Computed values

With r²SCAN, we obtain for Bi$_2$LaIO$_8$ (space group Cmmm, no. 65) a DOS effective mass m$_d$* of the conduction band of 1.0 m_e, an electron effective density of states (Nc) at 300 K of 2.6e+19 cm⁻³, an E$_{CB2}$ − E$_{CB1}$ of 2.30 eV, a m$_h$ of 0.96 m_e, a density of states effective mass of holes of 1.7 m_e and an effective DOS N$_v$ (T = 300 K) of 5.3e+19 cm⁻³.

With r2SCAN+rVV10, we obtain for NpInBr$_4$ (space group C2/c, no. 15) a DOS effective mass m$_d$* of the conduction band of 18 m_e, an electron effective density of states (Nc) at 300 K of 2e+21 cm⁻³, a separation between the lowest conduction band and the next one of the same spin of 0.00 eV, a separation between E$_c$↑ and E$_c$↓ of 0.79 eV, a m$_h$ of 7.2 m_e and a density of states effective mass of holes of 6.2 m_e.

With r2SCAN+U, we obtain for LiAc3V2O9 (space group C2) a DOS effective mass m$_d$* of the conduction band of 4.9 m_e, an electron effective density of states (Nc) at 300 K of 2.7e+20 cm⁻³, a separation between the lowest conduction band and the next one of the same spin of 0.33 eV, a m$_h$ of 6.2 m_e, a density of states effective mass of holes of 4.9 m_e and an effective DOS N$_v$ (T = 300 K) of 2.7e+20 cm⁻³.

Calculations on Cu$_2$TlKCl$_6$ (space group R$\bar{3}$, no. 148) with r2SCAN+rVV10 yield a DOS effective mass m$_d$* of the conduction band of 0.45 m_e, an electron effective density of states (Nc) at 300 K of 7.5e+18 cm⁻³, an E$_{CB2}$ − E$_{CB1}$ of 3.85 eV, a m$_h$ of 5.9 m_e, a density of states effective mass of holes of 12 m_e and an effective DOS N$_v$ (T = 300 K) of 1.1e+21 cm⁻³.

With r2SCAN+rVV10, we obtain for PaRb$_2$Br$_2$Cl$_4$ (space group I4/mmm, no. 139) a DOS effective mass m$_d$* of the conduction band of 8.6 m_e, an electron effective density of states (Nc) at 300 K of 6.3e+20 cm⁻³, a separation between the lowest conduction band and the next one of the same spin of 0.01 eV, a separation between E$_c$↑ and E$_c$↓ of 0.44 eV, a density of states effective mass of holes of 24 m_e and an effective DOS N$_v$ (T = 300 K) of 2.9e+21 cm⁻³.

Calculations on Na5H7Se4O18 (space group P-1) with r²SCAN yield a DOS effective mass m$_d$* of the conduction band of 0.60 m_e, an electron effective density of states (Nc) at 300 K of 1.2e+19 cm⁻³, an E$_{CB2}$ − E$_{CB1}$ of 1.04 eV, a m$_h$ of 12 m_e, a density of states effective mass of holes of 14 m_e and an effective DOS N$_v$ (T = 300 K) of 1.3e+21 cm⁻³.

Calculations on ZnPdO3 (space group R-3) with r²SCAN yield a DOS effective mass m$_d$* of the conduction band of 5.2 m_e, an electron effective density of states (Nc) at 300 K of 3e+20 cm⁻³, an E$_{CB2}$ − E$_{CB1}$ of 0.41 eV, a m$_h$ of 2.0 m_e, a density of states effective mass of holes of 6.1 m_e and an effective DOS N$_v$ (T = 300 K) of 3.7e+20 cm⁻³.

With r2SCAN+rVV10, we obtain for NbNaKBr$_6$ (space group P$\bar{3}$1c, no. 163) a DOS effective mass m$_d$* of the conduction band of 2.0 m_e, an electron effective density of states (Nc) at 300 K of 6.8e+19 cm⁻³, a separation between the lowest conduction band and the next one of the same spin of 0.00 eV, a separation between E$_c$↑ and E$_c$↓ of 0.48 eV, a m$_h$ of 4.2 m_e and a density of states effective mass of holes of 2.2 m_e.

Calculations on Y2Sc4Te9 (space group P-3c1) with r2SCAN+rVV10 yield a DOS effective mass m$_d$* of the conduction band of 5.9 m_e, an electron effective density of states (Nc) at 300 K of 3.6e+20 cm⁻³, an E$_{CB2}$ − E$_{CB1}$ of 0.00 eV, a m$_h$ of 0.27 m_e, a density of states effective mass of holes of 0.29 m_e and an effective DOS N$_v$ (T = 300 K) of 3.9e+18 cm⁻³.

With r2SCAN+rVV10, we obtain for InP5 (space group Pmc21) a DOS effective mass m$_d$* of the conduction band of 0.84 m_e, an electron effective density of states (Nc) at 300 K of 1.9e+19 cm⁻³, an E$_{CB2}$ − E$_{CB1}$ of 0.23 eV, a m$_h$ of 0.76 m_e, a density of states effective mass of holes of 1.6 m_e and an effective DOS N$_v$ (T = 300 K) of 4.9e+19 cm⁻³.

With r²SCAN, we obtain for Sc$_2$TlF$_7$ (space group Cmmm, no. 65) a DOS effective mass m$_d$* of the conduction band of 3.5 m_e, an electron effective density of states (Nc) at 300 K of 1.6e+20 cm⁻³, an E$_{CB2}$ − E$_{CB1}$ of 0.17 eV, a m$_h$ of 4.8 m_e, a density of states effective mass of holes of 4.6 m_e and an effective DOS N$_v$ (T = 300 K) of 2.5e+20 cm⁻³.

With r²SCAN, we obtain for LaSe$_2$F (space group C2/m, no. 12) a DOS effective mass m$_d$* of the conduction band of 0.38 m_e, an electron effective density of states (Nc) at 300 K of 5.8e+18 cm⁻³, an E$_{CB2}$ − E$_{CB1}$ of 0.89 eV, a m$_h$ of 0.75 m_e, a density of states effective mass of holes of 1.6 m_e and an effective DOS N$_v$ (T = 300 K) of 5.2e+19 cm⁻³.